| crystal | case | functional | remark | surface energy relative to the bulk and H2 molecules [J/m²] |
|---|---|---|---|---|
| zincblende SiC(110) slab | H-terminated 6.2 Å slab | AM05 | doubtful: it includes the strain energy of another functional's geometry | -0.027 |
| 4H-Ge(0001) slab | H-terminated 6.7 Å slab | PET-MAD-S 1.6 (machine-learned potential) | - | 0.339 |